{"compound": "TiSi2O6", "space_group": "C222, orthorhombic", "system": "67% unlike-species pairs, P2 ordering", "method": "hybrid DFT (HSE06)", "remark": "doubtful: it includes the strain energy of another functional's geometry", "energy relative to the C222 order with 67% unlike pairs [meV/atom]": -0.098}